Calculated properties

We ran r²SCAN+rVV10 on a vacuum-separated Hf₀.₅Zr₀.₅O₂ (111) slab containing 5 cation planes and constructed from the non-centrosymmetric orthorhombic structure (space group Pca2_1) (clean slab, biaxial strain of +3%, polar axis along c, alternating Hf/Zr layers) (remark: not checked against measurements) and found that its d_1,2 (cation layers numbered from the P+ surface) is 2.814 Å, its d_2,3 (cation layers numbered from the P+ surface) is 2.871 Å, its d_3,4 (cation layers numbered from the P+ surface) is 2.847 Å and its d_4,5 (cation layers numbered from the P+ surface) is 2.820 Å.

When a vacuum-separated ZrO₂ (110) slab containing 3 cation planes and constructed from the nonpolar orthorhombic structure (space group Pbcn) (indexed with a = 5.0 Å, b = 5.6 Å, c = 5.2 Å, no adsorbates) is calculated with r²SCAN+rVV10 (remark: not checked against measurements; the Pbcn crystal isn't quite a minimum; it may have no barrier to the lower form; only metastable), the out-of-plane distance between metal-ion layers 1 and 2, numbered from each free surface and averaged over the two is 3.636 Å.

We ran r²SCAN+rVV10 on a vacuum-separated HfO₂ (010) slab containing 6 cation planes and constructed from the non-centrosymmetric orthorhombic structure (space group Pca2_1) (polar c axis, 1 NH substituting for O per face in a 26 Å² surface cell) (remark: not checked against measurements) and found that its out-of-plane distance between metal-ion layers 1 and 2, numbered from each free surface and averaged over the two is 2.530 Å, its out-of-plane distance between metal-ion layers 2 and 3, numbered from each free surface and averaged over the two is 2.678 Å and its out-of-plane distance between metal-ion layers 3 and 4, numbered from each free surface and averaged over the two is 2.331 Å.